DFT results

crystal, case, method, remark, ¹⁷O QCC (C_Q) [MHz], quadrupolar asymmetry parameter ηQ
amorphous In-Ga-Zn oxide (In:Ga:Zn = 2:3:1), "O atom (bonded to 3 In and 1 Zn; 3.58 Å from the defect) at an O vacancy (charge +2; the missing O was bonded to 4 In; nearest metals In at 2.0 Å, In at 2.3 Å, In at 2.3 Å, In at 2.4 Å and Ga at 3.8 Å)", DFT-r2SCAN, such values missed their lab check; a learned potential made the glass; includes a lasting rearrangement of the glass, 1.35, 0.73